According to PBE, Zn₄Te₃O (No. 215) (remark: doubtful) has a DOS near E_F (about ±0.2 eV) of 0.125 states/eV per atom.
According to PW91, TiPdGe (No. 189) (remark: doubtful) has a DOS near E_F (about ±0.2 eV) of 0.506 states/eV per atom.